Simulation summary

compound  system  theory  remark  log10(net TOF / s⁻¹) at 150 °C, without competing reactions  log10(net TOF / s⁻¹) at 250 °C, without competing reactions  log10(net TOF / s⁻¹) at 350 °C, without competing reactions  log10(net TOF / s⁻¹) at 450 °C, without competing reactions
amorphous SiO2 with 4.1 OH per nm²  reaction O-H* + Ta(NtBu)(NMe2)3 → O-Ta(NHtBu)(NMe2)3* (Ta(NtBu)(NMe2)3 = (tert-butylimido)tris(dimethylamido)tantalum), 1.45 nm² cell, gas at 10 Pa  transition-state theory on ωB97M-V//r²SCAN+rVV10  r2SCAN+rVV10 missed its lab check on sticking probabilities; no saddle was found; one patch of a glass that a learned potential made; the product can fall back, so it assumes a further step that takes 1 s; the reference surface relaxed to a lower form; the slab has a lower form  4.1  4.1  2.2  -0.4